First-principles data

Compound & Functional & Remark & Result \\
\hline
B₁₉Co₆₅Nb₁₆ amorphous alloy & DFT-r2SCAN & a learned potential made the glass & density 8.44 g/cm³ \\
a-Si₀.₄₅B₀.₃Ge₀.₂₅O₁.₈₅ & DFT-r2SCAN & a learned potential made the glass & static dielectric constant 3.962 \\
a-Zn₀.₅Ge₀.₂₅W₀.₂Al₀.₀₅O₁.₆₇₅ & r2SCAN+rVV10 & a learned potential made the glass & harmonic heat capacity (500 K) 0.507 J/(g K); harmonic heat capacity (600 K) 0.526 J/(g K) \\
a-Si–C–H (31 at.% Si, 60 at.% C and 9 at.% H, 2.423 g/cc) & r2SCAN+rVV10 & a learned potential made the glass & harmonic heat capacity (100 K) 0.179 J/(g K); harmonic heat capacity (150 K) 0.346 J/(g K); harmonic heat capacity (200 K) 0.509 J/(g K); harmonic heat capacity (250 K) 0.655 J/(g K); harmonic heat capacity (300 K) 0.780 J/(g K); harmonic heat capacity (400 K) 0.976 J/(g K) \\